First-principles data

[PET-MAD] hexagonal Hf3Pd2In3 (#189), (10-10) surface: ΔE_ads of undissociated CO (relaxed and computed with an ML potential) = -2.79 eV